Calculated properties

formula  case  method  remark  result
hydroxylated α-cristobalite SiO2(101) (single silanols, 4.9 OH/nm²)  C atom (in C2H2; bonded to H and C, and to O of the surface) of reacted C2H2 (turned into C2H3O (with OH from the slab, on Si)), adsorbate coverage of 0.61 per nm²  PBEsol ΔSCF on r2SCAN+rVV10 geometries  its lab check passed, but had no case like this; other products may be lower  core-level C 1s binding energy (from the vacuum level of the adsorbate-free surface, calibrated to one measured line) 292.12 eV
Ru(0001), with a quarter layer of O in hcp hollows (2×2)  C atom (bonded to 2 H and 2 C; one of 2 alike) of intact adsorbed (benzene)(1,3-cyclohexadiene)ruthenium, coverage 0.99 per nm²  RPBE ΔSCF on r2SCAN+rVV10 geometries  its lab check passed, but had no case like this; the hole is probably overscreened in this small cell  core-level C 1s binding energy (from the Fermi level, calibrated to one measured line) 284.38 eV
bare monoclinic-phase HfO2 (-111) substrate  C atom (in C9H24HfN3; bonded to 3 H and C; C-C 1.52 Å) of the adsorbed product of the step Hf(NEtMe)4 → Hf(NEtMe)3* + NEtMe*, adsorbate coverage of 0.76 per nm²  PBEsol ΔSCF on r2SCAN+rVV10 geometries  its lab check passed, but had no case like this; the product may have lower forms  core-level C 1s binding energy (from the vacuum level of the adsorbate-free surface, calibrated to one measured line) 290.12 eV
non-crystalline Al2O3 carrying 7.2 OH per nm² of surface  C atom (bonded to 2 H and 2 F) of intact adsorbed CH2F2, adsorbate coverage of 0.90 per nm²  PBEsol ΔSCF on r2SCAN+rVV10 geometries  its lab check passed, but had no case like this; one small patch, and a learned potential made the glass; the surface is metastable, as it has a lower form; less sure, as electrons probably drifted into a level that the hole pulls down  core-level C 1s binding energy (from the vacuum level of the adsorbate-free surface, calibrated to one measured line) 295.53 eV
Mo(110), with half a layer of O in threefold hollows (2×1)  C atom (bonded to 3 H and Ga, and to Mo of the surface) of intact adsorbed GaMe3, coverage 0.89 per nm²  r2SCAN ΔSCF on r2SCAN+rVV10 geometries  its lab check passed, but had no case like this; at best metastable, as a reacted form is lower  core-level C 1s binding energy (from the Fermi level, calibrated to one measured line) 283.33 eV